Calculations on rhombohedral CaY3Cu4 (R-3m) with r²SCAN yield an abs. cross section per particle volume (small sphere in water, 400–700 nm) of 32 μm²/μm³ and an abs. cross section per particle volume (small sphere in water, 700–1350 nm) of 5.9 μm²/μm³.
Calculations on Mg2MnMoO6 (P1) with r²SCAN+U yield a hole eff. mass (6° from c) of 0.96 m₀, a hole effective mass at 16 degrees from the crystallographic a direction of 2.5 m₀ and an effective hole mass at 16 degrees from the direction perpendicular to the a–c plane of 2.5 m₀.
With r²SCAN, we obtain for hexagonal CaLaPt8B2 (P6/mmm) a density of states at the Fermi level of 0.34 per eV per atom.
Calculations on CuNiTe3 (Cmc21) with r²SCAN yield an electron occupation of the 5p subshell per tellurium atom of 4.3 and an occupied Te 5p band center relative to the Fermi level of -3.78 eV.
With r²SCAN, we obtain for La3Pd2ZnIn3 (P-62m) a La 5d PDOS at EF (states/eV/La atom) of 0.62, a La 4f PDOS at EF (states/eV/La atom) of 0.077, a Pd 4d PDOS at EF (states/eV/Pd atom) of 0.11, a Zn 3d PDOS at EF (states/eV/Zn atom) of 0.007, an In 5s PDOS at EF (states/eV/In atom) of 0.028 and an In 5p PDOS at EF (states/eV/In atom) of 0.42.
With HSE, we obtain for CsCaP3O9 (Pnma) a computed energy band gap of 7.15 eV.
With r²SCAN+rVV10 shifted to the HSE06 gap, we obtain for monoclinic C12H12O4 (P21) a computed absorption onset relative to the band gap of 0.00 eV, an optical absorption edge at 10 μm⁻¹ (direct transitions only) of 2.98 eV, an α_direct at λ = 589 nm of 0.00 per μm and an ideal solar conversion efficiency of a 0.5 micron thick PV cell without phonon-assisted absorption of 6.9 %.
Calculations on monoclinic LiTl3Pu2S6 (C2/m) with r²SCAN+rVV10 shifted to the HSE06 gap yield a refractive index n for 589 nm light polarised at 12° to the c axis of 3.09, a refractive index n along [010] at λ = 589 nm of 3.33 and a refractive index at 589 nm in a direction 29° from the a axis of 3.45.
Calculations on monoclinic C4H7BF2N2O2 (P21/c) with r²SCAN+rVV10 yield a nearest-neighbour C–H distance of 1.08 angstrom, a nearest-neighbour C–N distance of 1.29 angstrom, a nearest-neighbour C–O distance of 1.30 angstrom, a nearest-neighbour O–N distance of 1.36 angstrom and a nearest-neighbour B–F distance of 1.37 angstrom.
With r²SCAN+U, we obtain for CaCo3(P2O7)2 (P21/c) a K0 of 102 GPa.
Calculations on monoclinic Hf2ZnSi2 (C2/m) with r²SCAN yield a real permittivity ε′ at 633 nm of 5.6 and an ε2 at 633 nm of 21.
Calculations on monoclinic Hf2Ni2InSb (Pm) with r²SCAN yield an electron occupation of the 5p subshell per indium atom of 2.6, a band center ε_5p − E_VBM of occupied In states of -2.17 eV, an electron occupation of the 5s subshell per antimony atom of 1.5, a band center ε_5s − E_VBM of occupied Sb states of -10.55 eV, an electron occupation of the 5p subshell per antimony atom of 3.7 and a band center ε_5p − E_VBM of occupied Sb states of -3.97 eV.
Calculations on Rb5LaMo4O16 (P2/m) with r²SCAN yield an avg. Bader vol. (Rb) of 25.1 Å3, an avg. Bader vol. (La) of 19.8 Å3, an avg. Bader vol. (Mo) of 11.0 Å3 and an avg. Bader vol. (O) of 17.9 Å3.
With r²SCAN, we obtain for Sc3Rh2In3 (P-62m) a reflectance at 450 nm of 48 %, a reflectance at 550 nm of 52 %, a reflectance at 633 nm of 55 % and a reflectance at 650 nm of 58 %.
Calculations on orthorhombic Sc2HfCu3 (Cmmm) with r²SCAN yield a CIELAB lightness of 70, an a* value of 3, a CIELAB b* (+ yellow, − blue) of 9 and a C*ab of 10.
Calculations on Y2NiSb4 (P-4m2) with r²SCAN+rVV10 yield an Y 4d PDOS at EF (states/eV/Y atom) of 0.39, a Ni 3d PDOS at EF (states/eV/Ni atom) of 0.57, a Sb 5s PDOS at EF (states/eV/Sb atom) of 0.022 and a Sb 5p PDOS at EF (states/eV/Sb atom) of 0.33.
With r²SCAN shifted to the HSE06 gap, we obtain for CaGa2SiN4 (I-42m) an ordinary-ray index of refraction at a wavelength of 589 nm of 2.30 and a n (E ∥ c, λ = 589 nm) of 2.26.
Calculations on orthorhombic Cu6ZnIn (Pmm2) with r²SCAN yield an In NQCC (absolute value) of 21.9 MHz and a position of the highest-frequency peak in the indium NQR spectrum of 3.39 MHz.
Calculations on Ba3CaSe4 (Cmmm) with r²SCAN+rVV10 shifted to the HSE06 gap yield a n (E ∥ a, λ = 589 nm) of 2.35, a refractive index n along [010] at λ = 589 nm of 2.35 and a n (E ∥ c, λ = 589 nm) of 2.34.
With r²SCAN, we obtain for Sr3WN4 (C2/c) an average electron effective mass of 0.92 m₀.
With r²SCAN+rVV10, we obtain for monoclinic C10H10ClNO4 (P21/m) an avg. Bader vol. (C) of 9.4 Å3, an avg. Bader vol. (H) of 4.2 Å3, an avg. Bader vol. (O) of 16.4 Å3, an avg. Bader vol. (N) of 12.3 Å3 and an avg. Bader vol. (Cl) of 30.6 Å3.
With r²SCAN, we obtain for Ca2MgAsN (P4/mmm) a CIELAB lightness of 60, an a* value of 1, a CIELAB b* (+ yellow, − blue) of -6 and a C*ab of 6.
Calculations on tetragonal RbCu4S3 (P4/mmm) with r²SCAN yield a volume of 17.9 Å³ per atom.
With r²SCAN, we obtain for monoclinic RbK5F6 (C2/m) an energy spacing of the two uppermost valence bands of 0.00 eV.
Calculations on tetragonal Cd2SeS (P-4m2) with r²SCAN+rVV10 yield a band-gap shift per unit pressure of 37.1 meV/GPa, a computed V(dE_g/dV) of -2.17 eV, a computed volume deformation potential of the minimum direct band gap of -2.17 eV and a bulk modulus of 58.4 GPa.
Calculations on monoclinic Ba6Bi2AsP (P21/c) with r²SCAN+rVV10 yield a hole effective mass along [010] of 1.6 m₀, a hole eff. mass (11° from c) of 2.0 m₀ and a mh* (11° from a*) of 2.1 m₀.
With r²SCAN+rVV10, we obtain for TiTa2Te4Se2 (P3m1) an electron occupation of the 3d subshell per titanium atom of 2.6, an occupied Ti 3d band center relative to the Fermi level of -2.68 eV, an electron occupation of the 5d subshell per tantalum atom of 4.1, an occupied Ta 5d band center relative to the Fermi level of -2.29 eV, an electron occupation of the 5s subshell per tellurium atom of 1.8 and an occupied Te 5s band center relative to the Fermi level of -11.05 eV.
Calculations on orthorhombic Ta2O5 (tantalum pentoxide) (Cmcm) with r²SCAN yield an electron occupation of the 5d subshell per tantalum atom of 2.3, a band center ε_5d − E_VBM of occupied Ta states of -3.62 eV, an electron occupation of the 2p subshell per oxygen atom of 4.8 and a band center ε_2p − E_VBM of occupied O states of -2.35 eV.
Calculations on NaIBr4 (C2/c) with r²SCAN+rVV10 yield an average electron effective mass of 2.10 m₀.
With r²SCAN, we obtain for monoclinic Lu2WO6 (P2/c) a C11 of 289 GPa, a C12 of 117 GPa, a C13 of 122 GPa, a C22 of 333 GPa, a C23 of 121 GPa and a C33 of 288 GPa.
With HSE, we obtain for cubic Cd6NiO8 (Fm-3m) a computed direct band gap of 1.73 eV and a computed SOC-corrected band gap of 1.72 eV.
Calculations on orthorhombic Cu3TiTe2Se2 (Cmm2) with r²SCAN yield a density of states at the Fermi level of 0.71 per eV per atom.